Calculated properties

HSE06+D3(BJ) run on SbTe2 (C2/m) finished: calculated lowest direct bandgap = 0.575 eV
SevenNet-0 (machine-learned potential) run on hexagonal Ta₃Mo₃Ge₂Si (P6̄2m, hexagonal) finished: min. optical phonon freq. at Γ (imag. as negative) = 51.50 cm^-1
PET-OMAD-S (machine-learned potential) run on rhombohedral Hg₇S₅Se₂ (R3m, rhombohedral) (remark: without LO-TO splitting) finished: ω_max(Γ) = 278 cm^-1
PET-MAD-S 1.6 (machine-learned potential) run on monoclinic KLi₂LaAs₂ (C2/m, monoclinic) finished: volume per atom = 25 A^3/atom
LAK run on hexagonal LaCoZn (P6̄m2, hexagonal) (remark: doubtful: a missing or small moment may come from starting with too little spin, or none) finished: electronic density of states near the Fermi level (within about 0.2 eV) = 0.901 states/eV per atom, mean Fermi speed = 2.772 10⁵ m/s
DFT (PBEsol) run on rhombohedral Sr₄P₂HBr (R3̄m, rhombohedral) finished: volume per atom = 28 A^3/atom
TASK run on Ga3AlAs4 (Amm2) finished: calculated electronic band gap = 1.8 eV; vs measured: Ga0.75Al0.25As (alloy, F-43m): band gap = 1.81 eV (film, 300 K, direct, reflectivity)
PET-OMat-S (machine-learned potential) run on hexagonal BaMg₂Ag₃ (P6/mmm, hexagonal) finished: highest phonon frequency at q = 0 for the cell used in the calculation = 249.1 cm^-1
r2SCAN meta-GGA run on orthorhombic HfMoGe (Pnma, orthorhombic), +1% biaxial strain in the (010) plane (remark: without LO-TO splitting) finished: ω_max(Γ) = 303 cm^-1
DFT (PBEsol) run on triclinic Cu₂CdSiS₂TeSe (P1, triclinic) finished: volume per atom = 21 A^3/atom
r²SCAN+D3(BJ) run on Hf2SnS6 (C2/m) finished: hole effective mass m_h* harmonically averaged over directions = 0.940 m0
r2SCAN meta-GGA run on rhombohedral Ti₃VC₃N (R3m, rhombohedral) finished: electronic density of states near the Fermi level (within about 0.2 eV) = 0.320 states/eV per atom